First-principles data

crystal, symmetry, functional, remark, result
Li4BaSb2, R-3m, DFT (PBEsol), doubtful, average electronic part of the relative permittivity 10.02; mean long-wavelength refractive index 3.166
SrSc2O4, C2/m, mTASK, doubtful, direction-averaged hole mass m_h (harmonic mean) 3.076 m_e